DFT results

Calculations on a Mo2V3(11-20) slab (space group R-3m) (6.3 Å slab) with r2SCAN meta-GGA yield an E_vac − EF of 4.76 eV.
With DFT (PBEsol), we obtain for an Al2AgMn(110) slab (space group P4/mmm) (7.9 Å slab) an E_vac − EF of 4.73 eV.